Calculated properties

| crystal | space group | case | method | remark | three-axis average of the transverse orbital MR at a field-mean free path product of 100 T nm [%] | three-axis average of the transverse orbital MR at a field-mean free path product of 1000 T nm [%] | ordinary (orbital) longitudinal magnetoresistance averaged over three axes at a field–mean-free-path product of 100 T nm [%] | ordinary (orbital) longitudinal magnetoresistance averaged over three axes at a field–mean-free-path product of 1000 T nm [%] |
|---|---|---|---|---|---|---|---|---|
| C36 TiCr2 | P63/mmc | r2SCAN structure | HSE06 + Boltzmann transport with a constant mean free path | not checked against measurements | 2.1 | 41 | 0.65 | 9.0 |
| SrAlSi | P-6m2 | structure optimized with r2SCAN | PBEsol + Boltzmann transport with a constant mean free path | not checked against measurements | 0.49 | 23 | 0.29 | 14 |